Simulation summary

Li (110)/Si-terminated caesium chloride-structured RuSi (111) was studied in r²SCAN+rVV10, where its work of separation equals 2.38 J/m², its work of adhesion (at most twice the metal's surface energy) equals 1.10 J/m², its contact angle equals 0 degrees and its spacing equals 1.43 Å.
Ti (0001)/HfO₂ (110) (polar orthorhombic hafnia type) was studied in r²SCAN+rVV10 (remark: this method failed its lab check), where its work of separation equals 2.66 J/m², its work of adhesion (at most twice the metal's surface energy) equals 2.66 J/m² and its contact angle equals 84 degrees.
Within r²SCAN+rVV10, P63/mmc Pm(0001) on P31c Si3N4(10-10) (remark: this method failed a lab check: work of separation) is found to have a work of separation of 3.51 J/m².
MgS (100) with a SnO (001) overlayer was studied in r²SCAN+rVV10, where its work of separation equals 0.55 J/m², its shortest distance across equals 3.08 Å and its interface dipole equals -0.45 eV.